Relaxed structures from a DFT study of Si on In's site at the P core of the perfect 60° dislocation in InP (F-43m)

They can include metastable forms and reference structures, such as a clean host or a free molecule. Learned potentials proposed many of the starting structures, and made any amorphous part.

The defect in the dipole's cell (In287P288Si, charge -1), relaxed in r2SCAN:
576
Lattice="19.6787 -20.5315 -0.9592 23.5939 20.5315 0.4259 0 0 16.707" pbc="T T T"
P 23.916 -3.847 -0.059
In 19.052 -2.972 -0.068
In 26.334 -2.995 -0.055
P 16.709 -3.894 0.04
P 21.708 -7.257 0.125
P 29.088 -7.19 0.14
In 24.117 -6.407 0.093
P 31.574 -3.567 0.095
P 21.508 -17.529 0.21
In 23.964 -16.654 0.205
P 24.133 -14.088 0.226
In 26.583 -13.259 0.234
P 26.64 -10.673 0.195
In 21.778 -9.817 0.202
In 29.078 -9.802 0.221
In 16.918 -6.432 0.204
In 31.518 -6.22 0.197
In 16.803 -16.678 0.269
P 16.946 -14.121 0.336
In 19.343 -13.242 0.263
P 19.376 -10.685 0.261
P 11.521 -0.999 0.268
In 14.624 -9.87 0.395
P 14.562 -7.336 0.404
Si 12.008 -3.222 0.387
In 34.2 -2.894 0.414
P 12.243 -10.723 0.527
In 9.87 -6.651 0.612
P 42.142 -0.46 0.582
In 37.471 0.435 0.614
P 9.983 -4.125 0.728
P 35.005 -0.413 0.693
P 7.444 -7.304 0.752
P 38.001 2.958 0.768
In 5.369 -2.918 0.92
In 33.443 4.06 0.939
In 35.855 7.29 0.886
P 33.437 6.568 0.998
P 6.049 -0.431 1.132
In 1.317 0.47 1.104
P 31.087 3.179 1.07
In 31.031 10.7 1.099
In 8.567 0.382 1.158
P 9.208 2.89 1.199
In 28.664 7.361 1.172
P 28.634 9.889 1.202
In 11.79 3.619 1.309
P 11.773 6.254 1.267
P 26.314 6.432 1.301
In 14.191 7.207 1.329
P 14.21 9.82 1.262
P 21.491 9.816 1.342
In 16.645 10.673 1.327
In 23.886 10.699 1.304
P 16.73 13.257 1.329
P 23.961 13.256 1.341
In 26.352 14.158 1.291
In 26.448 3.885 1.356
P 19.119 6.393 1.387
In 21.522 7.255 1.37
In 19.175 14.096 1.365
P 19.417 16.658 1.435
P 26.565 16.708 1.388
In 21.87 17.55 1.434
P 14.959 -0.526 1.531
P 16.867 2.959 1.461
P 24.108 2.961 1.471
In 19.274 3.832 1.48
P 22.159 -0.461 1.728
P 29.312 -0.422 1.716
In 17.306 0.424 1.656
In 24.527 0.427 1.714
P 20.262 -3.85 2.044
In 22.65 -2.989 2.005
In 31.42 0.847 2.02
P 27.665 -3.802 2.068
In 15.466 -2.99 2.064
In 30.118 -2.904 2.123
P 25.37 -7.244 2.194
In 20.489 -6.4 2.207
In 27.796 -6.378 2.211
P 17.93 -17.566 2.349
In 20.348 -16.659 2.306
P 20.52 -14.1 2.347
In 22.938 -13.232 2.316
P 22.988 -10.666 2.293
P 30.278 -10.723 2.324
In 25.413 -9.819 2.277
P 18.108 -7.276 2.297
P 32.732 -7.162 2.309
P 13.106 -3.885 2.28
In 15.803 -13.237 2.438
In 18.19 -9.825 2.354
In 13.333 -6.453 2.449
P 15.806 -10.695 2.475
In 35.205 -6.385 2.455
P 35.402 -3.807 2.509
In 11.051 -9.925 2.632
In 37.916 -2.999 2.569
P 11.015 -7.412 2.705
P 38.567 -0.486 2.696
In 41.014 0.432 2.678
In 34.049 0.678 2.821
In 6.304 -6.432 2.862
In 8.854 -3.145 2.871
In 36.947 3.914 2.87
P 6.453 -3.896 2.954
P 34.553 3.164 3.006
P 37.012 6.443 2.96
In 32.255 7.373 3.101
P 2.456 -0.421 3.186
In 4.921 0.475 3.224
In 29.913 4.045 3.17
P 29.866 6.556 3.247
P 32.219 9.888 3.172
P 9.569 -0.709 3.27
P 5.473 3.001 3.251
In 7.985 3.795 3.286
P 8.104 6.379 3.287
In 10.569 7.191 3.344
In 13.009 10.747 3.336
In 27.452 10.733 3.302
P 13.151 2.856 3.414
P 27.641 3.015 3.449
P 15.458 6.375 3.436
In 25.115 7.288 3.393
P 17.867 9.815 3.422
P 25.075 9.839 3.384
In 20.286 10.672 3.432
P 27.502 13.273 3.361
In 22.786 14.121 3.438
In 13.597 0.291 3.498
In 15.569 3.794 3.518
In 22.9 3.843 3.548
P 22.739 6.399 3.461
In 17.88 7.241 3.468
P 20.372 13.237 3.451
P 23.027 16.677 3.515
In 25.445 17.596 3.489
P 20.52 2.968 3.586
P 18.549 -0.45 3.785
P 25.756 -0.471 3.836
In 20.926 0.427 3.788
In 28.076 0.5 3.768
P 23.914 -3.847 4.117
In 19.005 -2.975 4.094
In 26.332 -2.994 4.122
P 16.642 -3.875 4.185
P 21.705 -7.255 4.304
P 29.088 -7.189 4.318
In 24.115 -6.407 4.271
P 31.574 -3.567 4.272
P 21.511 -17.53 4.388
In 16.803 -16.678 4.448
In 23.968 -16.655 4.384
P 24.135 -14.089 4.405
In 26.584 -13.258 4.412
In 19.343 -13.24 4.442
P 19.375 -10.682 4.44
P 26.641 -10.672 4.373
In 21.777 -9.816 4.38
In 29.079 -9.8 4.4
In 16.896 -6.412 4.372
In 31.519 -6.219 4.374
P 11.446 -0.619 4.431
P 16.947 -14.121 4.516
P 14.522 -7.272 4.542
In 14.608 -9.817 4.553
In 12.059 -3.068 4.567
In 34.201 -2.894 4.592
P 12.244 -10.714 4.704
In 9.822 -6.622 4.81
P 42.146 -0.459 4.759
In 37.471 0.434 4.792
P 7.412 -7.333 4.935
P 9.818 -4.133 4.944
P 35.005 -0.413 4.87
P 38.002 2.958 4.945
In 5.405 -2.931 5.073
In 33.443 4.064 5.115
In 35.857 7.298 5.061
P 31.087 3.181 5.246
P 33.439 6.573 5.174
P 6.055 -0.443 5.311
In 8.578 0.387 5.335
In 1.322 0.469 5.28
In 28.657 7.351 5.349
In 31.015 10.681 5.278
P 9.217 2.897 5.376
P 11.776 6.259 5.444
P 14.212 9.828 5.441
P 28.62 9.877 5.379
In 11.798 3.619 5.477
In 26.446 3.88 5.533
P 26.309 6.427 5.478
In 14.192 7.216 5.508
In 21.524 7.257 5.547
P 21.493 9.818 5.518
In 16.647 10.678 5.506
In 23.889 10.7 5.479
P 16.732 13.261 5.506
P 23.965 13.257 5.515
In 19.177 14.099 5.543
In 26.358 14.158 5.464
P 16.868 2.965 5.637
P 24.106 2.959 5.648
P 19.122 6.395 5.564
P 19.419 16.66 5.612
P 26.588 16.705 5.551
In 21.872 17.551 5.612
P 14.939 -0.538 5.686
In 19.275 3.833 5.657
In 17.28 0.423 5.833
P 22.16 -0.461 5.909
P 29.312 -0.421 5.893
In 24.527 0.424 5.892
P 20.24 -3.846 6.206
P 27.662 -3.803 6.245
In 22.635 -2.992 6.174
In 31.419 0.85 6.198
In 15.5 -2.993 6.295
In 30.116 -2.904 6.301
P 25.368 -7.245 6.372
In 20.475 -6.395 6.38
In 27.794 -6.379 6.389
P 17.931 -17.566 6.527
In 20.35 -16.66 6.484
P 20.52 -14.1 6.525
In 22.939 -13.233 6.495
P 22.987 -10.666 6.471
P 30.279 -10.722 6.502
In 18.18 -9.815 6.526
In 25.413 -9.82 6.456
P 18.091 -7.266 6.464
P 32.733 -7.161 6.487
In 15.797 -13.217 6.606
P 15.79 -10.671 6.635
In 35.206 -6.383 6.633
P 13.214 -3.952 6.646
In 13.356 -6.472 6.673
P 35.403 -3.805 6.687
In 37.918 -2.999 6.747
In 11.045 -9.917 6.807
P 11.017 -7.408 6.873
P 38.57 -0.486 6.873
In 41.018 0.432 6.856
In 6.288 -6.438 7.042
In 34.049 0.679 6.997
In 36.947 3.918 7.045
In 8.793 -3.167 7.072
P 37.011 6.448 7.135
P 6.395 -3.905 7.158
P 34.553 3.165 7.181
In 29.912 4.043 7.347
In 32.254 7.37 7.279
P 32.216 9.884 7.349
P 2.458 -0.425 7.363
In 4.924 0.463 7.398
P 5.478 2.992 7.427
P 29.865 6.554 7.424
P 9.536 -0.731 7.459
In 7.989 3.793 7.461
P 8.106 6.378 7.465
In 10.571 7.191 7.52
In 13.009 10.75 7.515
In 27.445 10.727 7.481
P 27.487 13.265 7.542
In 13.565 0.278 7.643
P 13.145 2.849 7.587
P 27.639 3.012 7.627
P 15.456 6.373 7.612
P 22.737 6.397 7.639
In 17.878 7.239 7.644
In 25.113 7.285 7.571
P 17.867 9.814 7.599
P 25.069 9.835 7.562
In 20.286 10.671 7.608
P 20.374 13.237 7.627
In 22.789 14.12 7.612
In 15.562 3.79 7.693
In 22.899 3.842 7.725
P 23.037 16.675 7.686
In 25.46 17.59 7.654
P 20.52 2.969 7.764
In 28.075 0.497 7.945
P 18.545 -0.453 7.957
P 25.754 -0.471 8.015
In 20.919 0.428 7.963
P 23.901 -3.846 8.291
In 19.04 -2.971 8.293
In 26.323 -2.996 8.296
In 24.108 -6.406 8.445
P 16.694 -3.875 8.405
P 31.574 -3.568 8.448
P 21.696 -7.251 8.476
P 29.088 -7.192 8.495
P 21.513 -17.535 8.564
In 16.801 -16.668 8.62
In 23.971 -16.663 8.559
P 24.137 -14.096 8.581
In 26.587 -13.266 8.593
In 19.339 -13.234 8.615
P 19.367 -10.676 8.612
P 26.642 -10.678 8.551
In 21.77 -9.812 8.554
In 29.079 -9.805 8.579
In 16.9 -6.413 8.559
In 31.518 -6.221 8.552
P 11.426 -0.636 8.602
P 16.94 -14.109 8.685
In 14.615 -9.837 8.746
P 14.539 -7.304 8.755
In 12.073 -3.083 8.797
In 34.2 -2.893 8.769
P 12.242 -10.716 8.877
P 42.149 -0.462 8.936
In 9.824 -6.629 8.978
P 35.005 -0.411 9.046
In 37.471 0.436 8.967
P 7.411 -7.337 9.11
P 9.82 -4.142 9.123
P 38.001 2.96 9.12
In 35.854 7.297 9.237
In 5.369 -2.933 9.27
In 33.443 4.061 9.292
P 31.087 3.177 9.422
P 33.438 6.569 9.351
P 6.047 -0.45 9.495
In 8.57 0.386 9.517
In 1.327 0.463 9.459
In 28.656 7.348 9.526
In 31.012 10.679 9.453
P 9.214 2.893 9.556
In 11.796 3.612 9.65
P 11.776 6.254 9.621
P 14.211 9.825 9.618
P 28.617 9.873 9.556
In 26.348 14.153 9.644
In 26.444 3.878 9.71
P 19.117 6.39 9.741
P 26.307 6.424 9.655
In 14.191 7.212 9.684
In 21.52 7.252 9.725
P 21.488 9.814 9.696
In 16.647 10.676 9.683
In 23.883 10.696 9.657
P 16.733 13.259 9.683
P 23.956 13.253 9.695
In 19.179 14.097 9.719
P 26.561 16.701 9.74
P 14.928 -0.555 9.847
P 16.861 2.957 9.811
P 24.103 2.957 9.826
In 19.268 3.826 9.834
P 19.425 16.659 9.788
In 21.882 17.547 9.786
In 17.267 0.412 10.001
P 22.154 -0.464 10.086
P 29.312 -0.423 10.069
In 24.522 0.423 10.07
P 20.249 -3.847 10.41
P 27.662 -3.803 10.417
In 22.64 -2.992 10.362
In 31.42 0.846 10.372
P 25.366 -7.245 10.544
In 15.493 -3.001 10.485
In 30.116 -2.905 10.475
P 22.985 -10.666 10.641
In 25.411 -9.82 10.628
In 20.479 -6.397 10.562
In 27.793 -6.379 10.563
P 17.929 -17.565 10.697
In 20.348 -16.659 10.655
P 20.518 -14.1 10.695
In 22.936 -13.232 10.665
P 30.279 -10.732 10.681
In 18.182 -9.817 10.708
P 18.095 -7.268 10.651
P 32.732 -7.165 10.664
In 15.798 -13.224 10.789
P 15.795 -10.68 10.827
In 35.205 -6.386 10.809
In 13.354 -6.469 10.862
P 13.208 -3.948 10.906
P 35.404 -3.808 10.862
In 37.919 -3 10.92
In 11.046 -9.923 10.981
P 11.018 -7.415 11.045
P 38.568 -0.486 11.048
In 41.015 0.433 11.027
In 6.285 -6.442 11.214
In 8.789 -3.183 11.233
In 34.049 0.678 11.174
In 36.946 3.915 11.221
P 6.389 -3.909 11.341
P 37.011 6.444 11.309
P 34.553 3.164 11.359
P 2.46 -0.428 11.547
In 29.913 4.04 11.523
In 32.254 7.367 11.455
P 32.216 9.88 11.523
P 9.537 -0.748 11.634
In 4.931 0.457 11.585
P 5.474 2.987 11.608
In 7.988 3.776 11.646
P 8.107 6.364 11.647
P 29.865 6.551 11.6
In 10.572 7.177 11.702
In 25.108 7.281 11.748
P 25.066 9.831 11.739
In 13.007 10.744 11.693
In 27.442 10.724 11.657
P 27.484 13.262 11.719
In 13.562 0.269 11.8
P 13.142 2.84 11.764
P 27.64 3.012 11.803
P 15.453 6.365 11.789
P 22.732 6.392 11.816
In 17.874 7.234 11.821
P 17.864 9.809 11.777
In 20.283 10.668 11.786
P 20.371 13.233 11.805
In 22.785 14.117 11.792
In 25.452 17.59 11.846
P 20.511 2.961 11.942
In 15.558 3.782 11.868
In 22.892 3.836 11.903
P 23.032 16.673 11.871
P 18.53 -0.462 12.133
In 20.908 0.42 12.14
In 28.076 0.498 12.121
P 25.756 -0.473 12.19
P 23.917 -3.848 12.468
In 19.014 -2.979 12.484
In 26.334 -2.996 12.473
In 24.114 -6.408 12.622
P 16.655 -3.878 12.618
P 31.574 -3.568 12.624
P 21.508 -17.531 12.739
In 23.964 -16.655 12.732
P 26.64 -10.674 12.724
In 21.776 -9.817 12.73
P 21.705 -7.257 12.653
P 29.087 -7.191 12.669
In 16.902 -6.414 12.744
In 31.518 -6.221 12.727
In 16.802 -16.678 12.796
P 24.133 -14.089 12.754
In 26.582 -13.26 12.763
In 19.342 -13.241 12.79
P 19.374 -10.684 12.787
In 29.078 -9.803 12.752
P 11.426 -0.621 12.778
P 16.946 -14.122 12.862
In 14.613 -9.833 12.931
P 14.536 -7.294 12.949
In 34.201 -2.895 12.943
In 12.043 -3.067 13.03
P 12.245 -10.724 13.05
In 9.823 -6.641 13.145
P 42.142 -0.46 13.111
In 37.471 0.434 13.143
P 35.005 -0.413 13.222
P 7.41 -7.341 13.282
P 9.804 -4.152 13.296
P 38.001 2.957 13.297
In 35.857 7.29 13.412
In 5.385 -2.936 13.459
In 33.443 4.061 13.469
P 33.438 6.57 13.529
In 1.317 0.469 13.632
P 31.087 3.179 13.6
In 31.013 10.673 13.626
P 6.063 -0.456 13.684
In 8.611 0.34 13.719
P 9.211 2.862 13.745
In 28.656 7.347 13.701
P 28.617 9.872 13.732
In 11.787 3.575 13.835
P 11.775 6.228 13.803
P 26.307 6.424 13.831
P 14.209 9.815 13.795
In 23.882 10.694 13.835
In 26.349 14.152 13.821
In 26.445 3.878 13.886
P 19.111 6.38 13.918
In 14.185 7.199 13.863
In 21.515 7.247 13.902
P 21.486 9.809 13.873
In 16.643 10.67 13.86
P 16.73 13.254 13.86
P 23.957 13.251 13.873
In 19.175 14.095 13.897
P 26.573 16.7 13.925
P 14.893 -0.562 14.044
P 16.848 2.938 13.99
P 24.105 2.957 14.001
In 19.257 3.815 14.013
P 19.417 16.657 13.965
In 21.87 17.549 13.964
P 29.313 -0.422 14.246
In 17.251 0.392 14.181
In 24.526 0.423 14.244
P 22.158 -0.465 14.258
In 22.655 -2.992 14.532
P 20.269 -3.854 14.572
P 27.665 -3.803 14.597
In 31.419 0.848 14.551
P 25.369 -7.245 14.723
In 20.49 -6.403 14.737
In 27.796 -6.379 14.74
In 15.449 -2.99 14.705
In 30.118 -2.904 14.653
In 20.347 -16.659 14.833
In 22.937 -13.232 14.844
P 22.987 -10.666 14.82
In 25.412 -9.819 14.806
P 18.109 -7.281 14.822
P 32.731 -7.164 14.84
P 17.929 -17.566 14.877
P 20.518 -14.1 14.875
P 30.277 -10.728 14.853
In 18.19 -9.829 14.882
In 15.802 -13.238 14.962
P 15.805 -10.696 14.997
In 35.204 -6.386 14.985
P 35.401 -3.807 15.04
In 13.348 -6.5 15.066
In 37.915 -2.999 15.098
In 11.048 -9.947 15.154
P 11.016 -7.438 15.208
P 13.108 -3.954 15.215
P 38.567 -0.486 15.225
In 41.014 0.432 15.206
In 6.289 -6.453 15.388
In 8.796 -3.207 15.413
In 34.049 0.677 15.351
In 36.947 3.914 15.399
P 6.404 -3.92 15.537
P 34.553 3.163 15.535
P 37.011 6.443 15.489
In 32.252 7.365 15.633
P 2.449 -0.423 15.719
In 4.911 0.473 15.746
In 29.912 4.042 15.701
P 32.214 9.88 15.701
P 5.469 2.999 15.78
In 7.982 3.792 15.813
P 8.102 6.375 15.816
P 29.863 6.553 15.777
In 27.446 10.724 15.834
P 9.595 -0.813 15.873
In 10.569 7.184 15.868
In 25.112 7.283 15.924
P 25.07 9.833 15.916
In 13.007 10.745 15.866
P 27.488 13.262 15.898
P 13.108 2.767 15.964
P 27.639 3.012 15.98
P 15.441 6.335 15.966
P 22.735 6.395 15.992
In 17.863 7.219 15.997
P 17.859 9.798 15.953
In 20.278 10.663 15.962
P 20.368 13.23 15.981
In 22.783 14.117 15.968
P 23.026 16.674 16.045
In 25.443 17.593 16.018
In 13.587 0.206 16.072
P 20.517 2.965 16.117
In 15.536 3.743 16.051
In 22.898 3.84 16.077
P 18.544 -0.459 16.305
In 20.92 0.424 16.312
In 28.076 0.498 16.298
P 25.756 -0.472 16.366
